Simulation summary

| Compound | Symmetry | System | Method | Result |
|---|---|---|---|---|
| Sn3Ni2 | P-3m1, trigonal | - | DFT (LDA) | density of states N(E) averaged over approximately EF ± 0.2 eV 0.536 states/eV per atom |
| Ni3Sn | P6_3/mmc, hexagonal | P = 2 GPa | DFT (r2SCAN) | density of states N(E) averaged over approximately EF ± 0.2 eV 0.560 states/eV per atom |
| Pt4Ni | I4/mmm, tetragonal | - | hybrid DFT (HSE06) | density of states N(E) averaged over approximately EF ± 0.2 eV 0.652 states/eV per atom; maximum spin magnetic moment on a single atom 1.292 μ_B |
| RhCo3C | Pm-3m, cubic | - | DFT (r2SCAN) | density of states N(E) averaged over approximately EF ± 0.2 eV 0.821 states/eV per atom; spin polarisation in the vicinity of the Fermi level -68.99 %; maximum spin magnetic moment on a single atom 1.832 μ_B |